Computed values

According to DD-PBE0 on HSE06 geometries, the complex formed by phosphorus substituting for silicon and hydrogen in an interstitial position in 4H-carborundum (4H polytype, Si(h) site, q = +1, S = 1/2, ~C_3v) (remark: this charge is never the stable one) has a spin population summed over all C atoms of 0.35 electrons, a spin population summed over all H atoms of 0.04 electrons, a spin population summed over all P atoms of 0.39 electrons and a spin population summed over all Si atoms of 0.22 electrons.